First-principles data

| crystal | space group | functional | result |
|---|---|---|---|
| monoclinic Co<sub>3</sub>Fe<sub>3</sub>NiPt | C2/m | DFT-PBEsol | average distance between Ni and its 12 nearest neighbours 2.530 Å; average distance between Pt and its 12 nearest neighbours 2.530 Å |
| orthorhombic CoIrNi<sub>5</sub>Ru<sub>5</sub> | Imm2 | DFT-r2SCAN | average distance between Ni and its 12 nearest neighbours 2.586 Å |
| Co4Pt4NiRh5 | Pm | DFT-PBEsol | average distance between Ni and its 12 nearest neighbours 2.614 Å; average distance between Rh and its 12 nearest neighbours 2.656 Å |
| monoclinic Co<sub>4</sub>FeNi<sub>2</sub>Pd | Pm | DFT-r2SCAN | average distance between Ni and its 12 nearest neighbours 2.532 Å |
| monoclinic Co<sub>2</sub>Cu<sub>2</sub>Ni<sub>3</sub>Ru | C2/m | DFT-r2SCAN | average distance between Ni and its 12 nearest neighbours 2.533 Å; average distance between Co and its 12 nearest neighbours 2.533 Å |
| Ni7PdCu2Ag2 | P1 | DFT-PBEsol | average distance between Ni and its 12 nearest neighbours 2.561 Å |
| monoclinic Cu<sub>5</sub>Fe<sub>2</sub>NiPt<sub>2</sub> | Pm | DFT-PBEsol | average distance between Ni and its 12 nearest neighbours 2.549 Å; average distance between Cu and its 12 nearest neighbours 2.577 Å |
| monoclinic FeNi<sub>2</sub>Pd<sub>8</sub> | C2/m | DFT-r2SCAN | average distance between Ni and its 12 nearest neighbours 2.690 Å |
| monoclinic Co<sub>3</sub>Fe<sub>5</sub>NiPd | Cm | DFT-r2SCAN | average distance between Ni and its 12 nearest neighbours 2.605 Å; average distance between Pd and its 12 nearest neighbours 2.637 Å |